Calculated properties

Formula  Space group  Case  Method  Remark  Result
F-terminated bixbyite In2O3(111) (3.4 F nm⁻²)  -  reaction In(OH)2* + F* → In vacancy + InF(OH)2(g) at a top In atom (originally bonded to 3 O and 3 F), 1.78 nm² cell  RPBE//r2SCAN+rVV10  not checked against measurements  desorption energy of the etch product 3.90 eV
gas-phase dissociative electron attachment e⁻ + NbF5(OMe2) → NbF5⁻ + Me2O  -  -  ωB97M-V//ωB97X-D3(BJ)  not checked against measurements  thermochemical threshold energy at 0 K -0.94 eV
aqueous equilibrium [Ce(H2O)8]³⁺ + C2F3O2⁻ ⇌ [Ce(C2F3O2)(H2O)8]²⁺  -  ligand, in any protonation state: trifluoroacetate  ωB97M-V/SMD//B3LYP-D4 with no outer waters  this method missed its lab check; the method's mean absolute error on like measurements is 9.3 log units  log10 of the binding constant at 25 °C 2.3; standard Gibbs energy of reaction at 25 °C -13.2 kJ/mol
clean ruthenium (10-10) surface  -  ordered monolayer of the carboxylic acid C9H18O2 (R-COOH → RCOO* + ½ H2, R = octyl), 4.36 molecules per nm², 1 per cell  rev-vdW-DF2  this kind of calculation missed its lab check; such changes were mostly too negative  change in work function on coating -1.41 eV
parallel bilayer of GaSe-type AlS on PtS2 in AbC CaaC stacking  -  sites lettered from the bottom, anions in capitals, strained to a common lattice  optB86b-vdW  not checked against measurements  energy relative to AbC AbbA stacking 73.90 meV per unit cell; interlayer spacing between the facing atomic planes 3.668 Å; electrostatic potential step (vacuum above minus below) 82.2 mV
amorphous mixed oxide of indium, gallium and zinc in the atomic proportions 3:2:1  -  O atom (bonded to 1 In and 2 Ga; 2.66 Å from the defect) at an O vacancy holding two H (charge 0; as two H on metals; the missing O was bonded to 2 In and 1 Ga; nearest metals Ga at 2.0 Å, In at 2.0 Å, In at 2.2 Å, Ga at 3.2 Å and Ga at 3.4 Å)  r2SCAN  not checked against measurements; a learned potential made the glass; with the core hole its sign may differ  initial-state O 1s binding-energy shift (relative to its element's mean in the defect-free film) 0.48 eV; initial-state O 1s binding-energy shift (relative to the same atom without the defect) -0.05 eV
3-atom Sn cluster on TiN(111) capped by 1 ML F occupying the N sites of the following layer  -  lowest form found, unreacted with the surface  r2SCAN+rVV10  this method missed its lab check; an idealized termination  binding energy per atom against free atoms (positive if bound) 2.02 eV
NiAl  Pm-3m, #221  atomic chlorine adsorbed on the (110) surface, unreconstructed, with the step along [1-11], on the vicinal (5 4 -1) surface with terraces 10.5 Å wide, one Cl per 9.9 Å of step, with Cl at the step, bonded to 1 Al of the step's edge and 1 Ni of the step's edge  RPBE on rescaled PBEsol geometries  not checked against measurements  energy relative to its best terrace site (the lower of its 2 distinct values) -0.73 eV; energy relative to its best terrace site (the higher of its 2 distinct values) -0.60 eV
Ti_2/β-Si3N4(0001) (bare surface)  -  lowest form found, including any reaction with the surface  r2SCAN+rVV10  it reacts with the surface, and a lower structure may well be missing; the surface is metastable, as it has a lower form  shortest Ti-Ti distance within the cluster 2.75 Å; shortest distance to a surface N atom 1.88 Å; net Bader charge on the cluster 3.50 e; net Hirshfeld spin moment on the cluster 1.5 μB
monoclinic HfO2  -  selenium replacing oxygen (Se_O), charge +3, spin 1/2, on the O site with 3 Hf at a mean 2.08 Å, about C1 symmetry, nucleus: Hf with 6 O at 2.00 to 2.30 Å and 1 Se at 2.55 Å, 2.55 Å from the atom with the most spin  r2SCAN on HSE06 geometries  this charge is never the stable one; the isotropic part lacks core polarization  isotropic ¹⁷⁷Hf hyperfine coupling a -9.47 MHz; axial ¹⁷⁷Hf hyperfine coupling b (A∥ = a + 2b) 0.69 MHz
slab of Ge(110) whose top-layer atoms are each capped with one H  -  etch step (*Ge)(*GeH)GeF2 + H2O(g) → (*Ge)GeF2(OH) + *GeH2 (H2O breaking the Ge-Ge chain bond; once the site has reacted with 1 HF), 1.36 nm² cell  transition-state theory on r2SCAN+rVV10  this method missed its lab check on barriers  log10 of the rate of crossing the barrier in s⁻¹ (from the gas at 1 Torr, per free site, 25 °C) -17.1; log10 of the rate of crossing the barrier in s⁻¹ (from the gas at 1 Torr, per free site, 250 °C) -9.0; log10 of the rate of crossing the barrier in s⁻¹ (from the gas at 1 Torr, per free site, 600 °C) -4.5; log10 of the rate constant of crossing the barrier in s⁻¹ (from the adsorbed state, 25 °C) -12.1; log10 of the rate constant of crossing the barrier in s⁻¹ (from the adsorbed state, 250 °C) -2.1; log10 of the rate constant of crossing the barrier in s⁻¹ (from the adsorbed state, 600 °C) 3.2
a-In-Zn-O (cation ratio In:Zn = 1:1)  -  O atom (bonded to 2 In and 2 Zn; 3.74 Å from the defect) at interstitial H (charge +1; as a hydroxyl; nearest metals Zn at 2.5 Å, Zn at 2.5 Å, Zn at 2.5 Å, In at 2.7 Å and In at 2.8 Å)  r2SCAN  not checked against measurements; a learned potential made the glass; includes a lasting rearrangement of the glass; without the cell's charged background, about 0.2 eV higher per unit of positive charge; with the core hole its sign may differ  initial-state O 1s binding-energy shift (relative to its element's mean in the defect-free film) 0.08 eV; initial-state O 1s binding-energy shift (relative to the same atom without the defect) 0.21 eV
pristine (100) face of MgO  -  ordered monolayer of the sulfonic acid C4H10O3S (R-SO3H → RSO3* + H*, R = butyl, H* on a surface anion)  r2SCAN+rVV10 on rev-vdW-DF2 geometries  this kind of calculation missed its lab check  packing density with the lowest energy per molecule (out of 3.25, 3.79 and 4.55) 3.25 molecules/nm²
thermal ALD Mo2N from MoF5 + (CH3)3CNH2 (in that order) on Mo/N-terminated β-Mo2N(001)  -  doses: 10 Pa for 2 s then 100 Pa for 10 s, with 5 s purges  a mean-field microkinetic model on rev-vdW-DF2 (worse than guessing on published processes)  this model missed its lab check; the model lacks some of a nitride's states, so a lack of growth may be false; growth from the precursor alone may be false; no growth of Mo2N; that may be false, as this functional puts deposition too far uphill  net Mo growth per cycle (100 °C) 0.00 atoms/nm²; net N growth per cycle (100 °C) 0.00 atoms/nm²; net Mo growth per cycle (200 °C) 0.00 atoms/nm²; net N growth per cycle (200 °C) 0.00 atoms/nm²; net Mo growth per cycle (300 °C) 0.00 atoms/nm²; net N growth per cycle (300 °C) 0.00 atoms/nm²
Al–As bond scission in Al(OH)2(H2O)-AsH2, a molecular model of AlAs, via acidic hydrolysis with H3O⁺ in water  -  3 further explicit waters, etchant at 1 mol/L, hydrolysis  PBE0-D3(BJ)/SMD//B3LYP-D4  this method missed its lab check; the metal has fewer neighbors than in many solids, so may react far more easily than its film; the metal may hold too few waters; ωB97M-V's barriers on metals are below measured ones  Gibbs energy barrier at 25 °C (largest rise from the reactants or any minimum reached first) 56.6 kJ/mol; log10 of the Eyring rate per bond in s⁻¹ (25 °C, 1 mol/L of etchant) 2.9
diffusion of the interstitial N along the (011) twin boundary in MnP-type NiSi  -  -  RPBE  not checked against measurements; some host atoms leave their sites in the lowest form  migration barrier (along [100]) 1.06 eV; migration barrier (along [01-1]) 1.06 eV; migration barrier in the easiest direction minus the bulk's 0.32 eV; migration barrier in the easiest direction minus the bulk's, plus the segregation energy -0.09 eV
organosilicate glass (SiCOH) with 25% of its bridges as Si-CH2-Si (Si32C16O48H32 model)  -  reaction Si-C + HBr → Si-Br + H-C of one molecule with one Si-C bond, at one 1.84 Å bond picked as typical, with the attacked Si bonded to 3 O and 1 C, and the leaving C to 2 H and 2 Si at angles of 110°, 110° and 110° to the bond  r2SCAN on r2SCAN+rVV10 geometries  not checked against measurements; the glass is a bond-switching model  energy of the molecule beside the bond before it reacts (relative to the free gas and the empty glass) -0.27 eV
a-Ga-Zn-O (cation ratio Ga:Zn = 2:1)  -  Zn atom (bonded to 4 O; 3.89 Å from the defect) at an O vacancy holding one H (charge +1; as H on metal; the missing O was bonded to 2 Ga and 1 Zn; nearest metals Ga at 1.6 Å, Zn at 2.4 Å, Ga at 2.4 Å, Ga at 3.1 Å and Ga at 3.1 Å)  r2SCAN  not checked against measurements; a learned potential made the glass; without the cell's charged background, about 0.2 eV higher per unit of positive charge; with the core hole its sign may differ  initial-state Zn 1s binding-energy shift (relative to its element's mean in the defect-free film) -0.38 eV; initial-state Zn 1s binding-energy shift (relative to the same atom without the defect) 0.21 eV
α-cristobalite SiO2(101) with 4.9 single silanols per nm²  -  reaction O-Zr(NMe2)2(OH)* + H2O → O-Zr(NMe2)(OH)2* + HNMe2 (co-reactant's ligand exchange; following O-H* + Zr(NMe2)4 → O-Zr(NMe2)3* + HNMe2 and then O-Zr(NMe2)3* + H2O → O-Zr(NMe2)2(OH)* + HNMe2; the grafted Zr is bonded to one O and one OH of the surface), 1.63 nm² cell  transition-state theory on RPBE//r2SCAN+rVV10  r2SCAN+rVV10 missed its lab check on barriers; a barrierless path may exist; a lower path may exist  log10 of the rate of crossing the barrier in s⁻¹ (from the gas at 1 Torr, per free site, 300 °C) 0.9; log10 of the rate of crossing the barrier in s⁻¹ (from the gas at 1 Torr, per free site, 400 °C) 1.2; log10 of the rate constant of crossing the barrier in s⁻¹ (from the adsorbed state, 100 °C) 8.7; log10 of the rate constant of crossing the barrier in s⁻¹ (from the adsorbed state, 200 °C) 9.6; log10 of the rate constant of crossing the barrier in s⁻¹ (from the adsorbed state, 300 °C) 10.2
Ar at the Σ3 (111)[1-10] symmetric tilt grain boundary of bcc Mo  -  substituting on the most compressed Mo site, one solute atom per 0.69 nm²  r2SCAN  this method missed its lab check  segregation energy from a substitutional site in bulk Mo (negative if bound) -1.21 eV
Si(100)-(2×1) with two F atoms per dimer, one at each end  -  surface Si atom (bonded to F and 3 Si, and to O of the adsorbate; 1.4 Å below the adsorbate-free surface's top heavy atom) beside intact adsorbed AlMe2(OiPr), coverage 0.85 per nm²  PBEsol ΔSCF on r2SCAN+rVV10 geometries  its lab check passed, but had no case like this; at best metastable, as a reacted form is lower  core-level Si 2p3/2 binding energy (from the vacuum level of the adsorbate-free surface, calibrated to one measured line) 107.09 eV; core-level Si 2p3/2 binding-energy shift (relative to the substrate's own line) 1.45 eV
single interstitial Y atom in a-W36Si14N50  -  relaxed from the largest voids, mean over sites  RPBE on r2SCAN geometries  the same calculation in r2SCAN missed its lab check; a learned potential made the glass; some hops don't start from their lowest state; single hops understate the barrier to diffusion  barrier of the easiest single hop 1.56 eV
amorphous In-Ga oxide (In:Ga = 1:5)  -  O atom (bonded to 1 In and 2 Ga; 2.35 Å from the defect) at an O vacancy (charge 0; the missing O was bonded to 3 Ga; nearest metals Ga at 1.5 Å, Ga at 1.6 Å, Ga at 2.3 Å, In at 3.5 Å and Ga at 3.7 Å)  r2SCAN  not checked against measurements; a learned potential made the glass; with the core hole its sign may differ  initial-state O 1s binding-energy shift (relative to its element's mean in the defect-free film) 0.22 eV; initial-state O 1s binding-energy shift (relative to the same atom without the defect) 0.31 eV
the reaction Al(CH3CH(CH2)CH3)(Cp)* → Al(Cp)* + CH3CH(CH2)CH3* on Al-terminated D023-ZrAl3(110)  -  -  rev-vdW-DF2  this method puts whole depositions too far uphill  reaction energy (each species adsorbed separately) -0.10 eV